r²SCAN gives Na2GaAs2 (C2/m) a spectral reflectance R(λ) at 450 nm of 36 %, a spectral reflectance R(λ) at 550 nm of 34 %, a spectral reflectance R(λ) at 633 nm of 31 % and a spectral reflectance R(λ) at 650 nm of 30 %.
r²SCAN predicts that orthorhombic RbPtSi (Cmce, no. 64) has a spectral reflectance R(λ) at 450 nm of 38 %, a spectral reflectance R(λ) at 550 nm of 45 %, a spectral reflectance R(λ) at 633 nm of 46 % and a spectral reflectance R(λ) at 650 nm of 44 %.
r²SCAN predicts that orthorhombic La2AgIn (Pmm2, no. 25) has a spectral reflectance R(λ) at 450 nm of 51 %, a spectral reflectance R(λ) at 550 nm of 58 %, a spectral reflectance R(λ) at 633 nm of 59 % and a spectral reflectance R(λ) at 650 nm of 59 %.
r²SCAN predicts that orthorhombic BaSrAgAu (Amm2, no. 38) has a spectral reflectance R(λ) at 450 nm of 48 %, a spectral reflectance R(λ) at 550 nm of 45 %, a spectral reflectance R(λ) at 633 nm of 53 % and a spectral reflectance R(λ) at 650 nm of 55 %.
r²SCAN gives tetragonal CaPd6Bi (P4/mmm, no. 123) a spectral reflectance R(λ) at 450 nm of 58 %, a spectral reflectance R(λ) at 550 nm of 60 %, a spectral reflectance R(λ) at 633 nm of 61 % and a spectral reflectance R(λ) at 650 nm of 61 %.
r²SCAN predicts that CaPdSi2 (Immm) has a spectral reflectance R(λ) at 450 nm of 47 %, a spectral reflectance R(λ) at 550 nm of 50 %, a spectral reflectance R(λ) at 633 nm of 50 % and a spectral reflectance R(λ) at 650 nm of 50 %.
r²SCAN predicts that tetragonal BaAgZnSn2 (I-4m2, no. 119) has a spectral reflectance R(λ) at 450 nm of 55 %, a spectral reflectance R(λ) at 550 nm of 53 %, a spectral reflectance R(λ) at 633 nm of 48 % and a spectral reflectance R(λ) at 650 nm of 48 %.
r²SCAN gives ZnGa6Sn2 (C2/m) a spectral reflectance R(λ) at 450 nm of 77 %, a spectral reflectance R(λ) at 550 nm of 77 %, a spectral reflectance R(λ) at 633 nm of 79 % and a spectral reflectance R(λ) at 650 nm of 79 %.
r²SCAN predicts that tetragonal Co2NiAl (I-4m2, no. 119) has a spectral reflectance R(λ) at 450 nm of 55 %, a spectral reflectance R(λ) at 550 nm of 55 %, a spectral reflectance R(λ) at 633 nm of 55 % and a spectral reflectance R(λ) at 650 nm of 55 %.
r2SCAN+rVV10 gives orthorhombic K2Cu2Te5 (Cmcm, no. 63) a spectral reflectance R(λ) at 450 nm of 30 %, a spectral reflectance R(λ) at 550 nm of 38 %, a spectral reflectance R(λ) at 633 nm of 34 % and a spectral reflectance R(λ) at 650 nm of 34 %.
r²SCAN predicts that tetragonal ScZr4In5 (P4/mmm, no. 123) has a spectral reflectance R(λ) at 450 nm of 46 %, a spectral reflectance R(λ) at 550 nm of 45 %, a spectral reflectance R(λ) at 633 nm of 48 % and a spectral reflectance R(λ) at 650 nm of 48 %.
r²SCAN gives tetragonal LaMgCuSn2 (I-4m2, no. 119) a spectral reflectance R(λ) at 450 nm of 51 %, a spectral reflectance R(λ) at 550 nm of 54 %, a spectral reflectance R(λ) at 633 nm of 52 % and a spectral reflectance R(λ) at 650 nm of 52 %.
r²SCAN gives orthorhombic Sc5Sn2Ge2 (Cmce, no. 64) a spectral reflectance R(λ) at 450 nm of 45 %, a spectral reflectance R(λ) at 550 nm of 43 %, a spectral reflectance R(λ) at 633 nm of 46 % and a spectral reflectance R(λ) at 650 nm of 46 %.
r²SCAN predicts that orthorhombic Mg2IrZn (Cmcm, no. 63) has a spectral reflectance R(λ) at 450 nm of 48 %, a spectral reflectance R(λ) at 550 nm of 51 %, a spectral reflectance R(λ) at 633 nm of 50 % and a spectral reflectance R(λ) at 650 nm of 50 %.
r²SCAN predicts that orthorhombic Pr2Al3Ge4 (Cmce, no. 64) has a spectral reflectance R(λ) at 450 nm of 61 %, a spectral reflectance R(λ) at 550 nm of 62 %, a spectral reflectance R(λ) at 633 nm of 62 % and a spectral reflectance R(λ) at 650 nm of 62 %.
r²SCAN predicts that tetragonal CaRhCuSi2 (I-4m2, no. 119) has a spectral reflectance R(λ) at 450 nm of 35 %, a spectral reflectance R(λ) at 550 nm of 50 %, a spectral reflectance R(λ) at 633 nm of 65 % and a spectral reflectance R(λ) at 650 nm of 67 %.